Computed values

When MoBr2(a) → MoBr(a) + Br(a) on the Mo(321) facet is calculated with rev-vdW-DF2, the Mo-Br distance in the transition state (breaking bond) is 2.96 Å, the magnitude of the transition state's imaginary frequency (rigid slab) is 32 cm-1, the net Bader charge on the adsorbate in the transition state is -0.90 e and the zero-point correction to the forward barrier is -0.01 eV.

We ran rev-vdW-DF2 on Mo(NH)Br4* → Mo(NH)Br3* + Br* on the Mo/N-terminated β-Mo2N(001) surface and found that its Mo-Br distance in the transition state (breaking bond) is 3.29 Å, its magnitude of the transition state's imaginary frequency (rigid slab) is 38 cm-1, its net Bader charge on the adsorbate in the transition state is -1.37 e and its zero-point correction to the forward barrier is -0.01 eV.

When the decomposition of MoO2Br2* to MoO2Br* + Br* over silicon-terminated tetragonal MoSi2(112) with preadsorbed oxygen (12.1 atoms/nm²) (1.24 nm² cell) is calculated with rev-vdW-DF2 (remark: the layer has a lower arrangement that the search missed; the surface itself rearranges; the layer rearranges into a higher form than its reference, and a lower one may exist; may include a further rebuilding of the surface), the Mo-Br distance in the transition state (breaking bond) is 4.19 Å, the magnitude of the transition state's imaginary frequency (rigid slab) is 40 cm-1, the net Bader charge on the adsorbate in the transition state is -2.27 e and the zero-point correction to the forward barrier is 0.02 eV.

When the reaction MoBr4* + SiCl3* → MoBr3* + SiBrCl3* on Si-terminated Mo3Si(110) is calculated with rev-vdW-DF2, the Mo-Br distance in the transition state (breaking bond) is 3.12 Å, the Br-Si distance in the transition state (forming bond) is 4.39 Å, the magnitude of the transition state's imaginary frequency (rigid slab) is 36 cm-1, the net Bader charge on the adsorbate in the transition state is -1.48 e and the zero-point correction to the forward barrier is 0.00 eV.